First-principles data

DFT-PBEsol run on EuCo₂P₂ (I4/mmm, No. 139) finished: magnetic moment = 1.58 μB/atom
DFT-r2SCAN run on Ti₂Cr₂C₃(001) surface (C2/m, No. 12), 9.6 Å film (remark: doubtful: the cells may be in different spin or electronic states, so their differences needn't come from the stated change) finished: magnetic moment = 0.28 μB/atom
DFT-HSE06 run on Ta₃WRu₂, (101) film, about 9 Å thick ({310} on the underlying cubic axes), with Co for the outermost Ru finished: magnetic moment = 0.13 μB/atom
r2SCAN+rVV10 run on Fe₁₃Co₂Ir (P4/mmm, No. 123) finished: magnetic moment = 2.44 μB/atom
LAK run on Cs₂MgCrH₆ (P3̄m1, No. 164) finished: magnetic moment = 0.20 μB/atom
DFT-HSE06 run on Mn₂ZrWO₈(100) surface (Cmmm, No. 65), 9.7 Å film (remark: not the ground state) finished: magnetic moment = 0.67 μB/atom
v2-sregTM run on IrRhZnSn, (110) film, about 9 Å thick, with Co for the outermost Ir finished: magnetic moment = 0.14 μB/atom
DFT-PBEsol run on V2Pd5 (C2/c), (001) surface, 10.5 Å film finished: magnetic moment = 0.24 μB/atom
DFT-HSE06 run on MnSe₂O₅(001) surface (C2/c, No. 15), 5.1 Å film finished: magnetic moment = 0.62 μB/atom
r2SCAN+rVV10 run on FeNiGe (P6̄2m, No. 189) finished: magnetic moment = 0.84 μB/atom
HISS run on CrAu₈Ag₂(100) surface (P1̄, No. 2), 9.8 Å film (remark: not the ground state) finished: magnetic moment = 0.41 μB/atom
DFT-r2SCAN run on MoVSe₂Te₂ (Pm, No. 6), sheet, 3 layers finished: magnetic moment = 0.15 μB/atom
DFT (LDA) run on MgMnGe (P4/nmm, No. 129) finished: magnetic moment = 0.69 μB/atom
r2SCAN+D3(BJ) run on Hf₂VTe₆ (C2/m, No. 12) finished: magnetic moment = 0.20 μB/atom
PBEsol+SOC run on rutile vanadium dioxide (P4₂/mnm, No. 136) finished: magnetic moment = 0.33 μB/atom
optPBE-vdW run on Co₂Ni(110) surface (I4/mmm, No. 139), 8.6 Å film finished: magnetic moment = 1.34 μB/atom